## PbMgCd4O2(OH)6F4 (Pm, No. 6)
HSE06 results
calculated band gap with spin-orbit coupling: 2.27 eV

## Na15CaIn4O9F11 (Pm, No. 6)
HSE06 results
calculated band gap with spin-orbit coupling: 1.74 eV

## CuCd4O(OH)3Cl4 (P3m1, No. 156)
HSE06 results
calculated band gap with spin-orbit coupling: 1.83 eV

## Mg2Al4ZrSiN8 (Pm, No. 6)
HSE06 results
calculated band gap with spin-orbit coupling: 3.05 eV